Task: estimate the r²SCAN+SOC result for Al5P3NSb in R3m.
Answer: cell volume per atom 20 A^3/atom

Task: estimate the GGA-PBEsol result for YCuO3 in R-3c.
Answer: density of electronic states g(E) within roughly 0.4 eV on either side of the Fermi level 0.273 states/eV per atom and maximum phonon frequency at Γ (simulation cell) 622.5 1/cm